Simulation summary

[PBE0-D3(BJ)//ωB97X-D3(BJ)] gas-phase ion-pair formation e⁻ + Fe(allyl) → Fe⁺ + allyl⁻ + e⁻ (remark: not checked against measurements; a ground state's spin is unsure): thermodynamic threshold energy at 0 K = 8.70 eV